Computed values

| Compound | Case | Theory | Remark | ¹⁷O quadrupolar coupling constant C_Q [MHz] |
|---|---|---|---|---|
| InGaZnO4 in the amorphous phase | O atom (bonded to 2 In and 2 Zn; 3.21 Å from the defect) at interstitial H (charge -1; as a hydroxyl; nearest metals Zn at 2.4 Å, Zn at 2.6 Å, In at 2.8 Å, In at 2.8 Å and In at 2.9 Å) | HSE06 on r2SCAN geometries | such values missed their lab check; a learned potential made the glass; it may ionize in a larger cell; metals trap two of the electrons, and in HSE06 such forms are almost never as stable as charge +1 | -3.90 |
| amorphous 1:3:2 indium-gallium-zinc oxide | O atom (bonded to 1 In and 2 Ga; 2.93 Å from the defect) at an O vacancy holding one H (charge +1; as H on metal; the missing O was bonded to 1 In, 1 Ga and 1 Zn; nearest metals Zn at 1.8 Å, In at 2.2 Å, Ga at 2.7 Å, Zn at 3.3 Å and Zn at 3.7 Å) | HSE06 on r2SCAN geometries | such values missed their lab check; a learned potential made the glass | 5.14 |